Computed values

Ti6Zn2Al3In (I4mm, tetragonal) by r2SCAN+SOC (remark: doubtful: it includes the strain energy of another functional's geometry) -> mixing energy relative to Ti3ZnAl2 and Ti3ZnIn2 in the P4/mmm structure 3.256 meV atom⁻¹